r2SCAN+rVV10 run on Cd4Te3Se (P-43m) finished: average linear TEC at T = 100 K = 1.9 10⁻⁶/K, average linear TEC at T = 200 K = 4.0 10⁻⁶/K, average linear TEC at T = 300 K = 4.4 10⁻⁶/K, average linear TEC at T = 400 K = 4.6 10⁻⁶/K, average linear TEC at T = 500 K = 4.7 10⁻⁶/K, average linear TEC at T = 700 K = 4.7 10⁻⁶/K
r2SCAN meta-GGA run on Sr2CeO4 (distrontium cerate) (Pbam, orthorhombic), for T = 300 K finished: frequency below which phonons contribute 50% of κL in 100 nm grains = 83 cm^-1, frequency below which phonons contribute 90% of κL in 100 nm grains = 199 cm^-1
r2SCAN+rVV10 and r2SCAN run on Ca2PI (R-3m) finished: ν of the strongest IR band = 260 cm^-1, highest infrared intensity among the vibrational modes = 1188 km/mol, total infrared absorption intensity = 1651 km/mol, frequency of the highest polar LO mode = 339 cm^-1
r2SCAN meta-GGA run on Ga2AlCrS6 (C2/c), at 300 K finished: median mean free path of heat-carrying phonons = 130 nm, median group speed of heat-conducting phonon modes = 3.7 km s⁻¹, median relaxation time of heat-carrying phonons = 33 ps
r2SCAN+U run on Sr3NiPtO6 (R-3c, rhombohedral) finished: Δa/a0 in percent at a ΔV/V0 of 1% = 0.36, percent change in lattice parameter c per 1% change in volume = 0.28
r2SCAN meta-GGA run on MgCu2-type CaAl2 finished: bulk resistivity at room temperature = 10 μΩ cm
DFT (PBEsol) run on Co3Ni (Pm-3m, cubic) finished: minority-spin electron-phonon coupling constant λ = 0.74, spin-resolved λtr for the minority channel = 0.84
r2SCAN and r2SCAN+rVV10 run on ZnBeTe2 (R3m) (remark: signs depend on the cell's orientation) finished: r33 = -1.92 pm/V, r22 = 1.20 pm/V, r51 = 0.83 pm/V, r13 = 0.69 pm/V